Computed values

formula	case	functional	remark	result
α-cristobalite SiO2(101) surface with 4.9 single silanol groups per nm²	band of the bend of OH bonded to Si (one mode per cell) at the reacting site after the step O-SiMe3* + GaMe3 → O-GaMe2* + SiMe4 (earlier: SiMe3(NMe2) binds at O-H and loses NMe2 as HNMe2), cell area 1.6 nm²	PBEsol	not checked against measurements; the product may have lower forms	IIR per cell (E ⊥ surface) 38 km/mol
H-passivated Ge(111) surface with one H bonded to each top-layer Ge	band of the antisymmetric Hf-N stretch of N bonded to two C and Hf (mixed with the rock of CH3 bonded to N; symmetric N-C stretch of CH3 bonded to N; 2 modes per cell) at the reacting site after the step Ge-H* + Hf(NMe2)4 → Ge-Hf(NMe2)3* + HNMe2, cell area 1.2 nm²	rev-vdW-DF2	not checked against measurements; the product may have lower forms	IIR per cell (E ⊥ surface) 0.0 km/mol
GaN(10-10) with all Ga on-top sites singly occupied by NH2 and all N on-top sites by H	band of the umbrella of CH3 bonded to Si (3 modes per cell) at the reacting site after the step N-H* + SiMe3(NMe2) → N-SiMe3* + HNMe2, cell area 1.0 nm²	PBEsol	not checked against measurements; another conformer than in r2SCAN+rVV10; the product may have lower forms; rough, from few k-points	integrated IR absorption intensity per cell, summed over both in-plane polarisations 110 km/mol
OH-terminated amorphous InGaZnO4 (6.9 OH nm⁻²)	band of the umbrella of CH3 bonded to Ga (2 modes per cell) at the reacting site before the step O-GaMe2* + H2O → O-GaMe(OH)* + CH4 (earlier: GaMe3 binds at O-H and loses Me as CH4), cell area 1.2 nm²	rev-vdW-DF2	not checked against measurements; one small patch, and a learned potential made the glass	IIR per cell (E ⊥ surface) 1.7 km/mol
silicon (001) (clean, 2x1 reconstruction)	band of the twist of SiH2 bonded to C and Si (mixed with the rock of CH3 bonded to Si; one mode per cell) at the reacting site after the step SiH3CH3(g) → SiH2CH3* + H* (at the two atoms of one dimer (bare Si and bare Si)), cell area 2.4 nm²	rev-vdW-DF2	not checked against measurements; the product may have lower forms	IIR per cell (E ⊥ surface) 0.0 km/mol
β-phase Si3N4 (0001) surface with areal densities of 6.0 NH2/nm² and 6.0 NH/nm²	band of the antisymmetric N-H stretch of NH2 bonded to Hf (one mode per cell) at the reacting site before the step N-HfCl2(NH2)* + NH3 → N-HfCl(NH2)2* + HCl (earlier: HfCl4 binds at N-H and loses Cl as HCl, then NH3 replaces the grafted group's Cl with NH2, releasing HCl), cell area 1.5 nm²	rev-vdW-DF2	not checked against measurements	IIR per cell (E ⊥ surface) 0.1 km/mol
hydroxyl-covered (0001) face of alpha-Al2O3 with 15.3 bridged OH groups/nm²	band of the bend of OH bonded to two Al (mixed with the bend of CH bonded to two C and Ru; the highest in wavenumber of 3 such; one mode per cell) at the reacting site after the step Ru(chd)(CO)3 → Ru(chd)(CO)2* + CO (chd = 1,3-cyclohexadiene), cell area 1.4 nm²	r2SCAN+rVV10	not checked against measurements; the product may have lower forms	IIR per cell (E ⊥ surface) 1.2 km/mol
bare W(110)	band of the antisymmetric C-H stretch of CH2 bonded to C and S (mixed with the antisymmetric C-H stretch of CH3 bonded to C; one mode per cell) at the reacting site after the step EtSH → SEt* + H* (EtSH dissociates at a bond to H), 1.1 nm² cell	rev-vdW-DF2	not checked against measurements; the product may have lower forms	IIR per cell (E ⊥ surface) 0.3 km/mol